Q: What does HSE06 hybrid DFT give for the Sc-Mg pair (ScHf–MgHf) in monoclinic hafnium oxide (charge 0, spin 1/2, about C1 symmetry, nucleus: Hf with 7 O at 2.05 to 2.31 Å, 3.12 Å from the atom with the most spin) (remark: the isotropic part lacks core polarization)?
A: The hafnium-177 hyperfine interaction tensor eigenvalue closest to zero is -6.85 MHz, the ¹⁷⁷Hf HFC principal value Aii (second largest in magnitude) is -7.58 MHz and the ¹⁷⁷Hf A-tensor eigenvalue of largest magnitude is -7.98 MHz.